Simulation summary

unsupported (001) nanosheet comprising 6 cationic layers of orthorhombic Pca21-HfO2, polar axis c, with 1 HCl taken up on each face per 26 Å² cell, faces named by its polarization as cut by r²SCAN+rVV10 (remark: not checked against measurements; the film left that phase as it relaxed, and what it became depends on the search) => excess stress per face along the cell's 5.01 Å edge (positive if tensile) -1.68 N/m, excess stress per face perpendicular to the cell's 5.01 Å edge (positive if tensile) -0.32 N/m, magnitude of the shear excess stress per face along the cell's 5.01 Å edge 1.68 N/m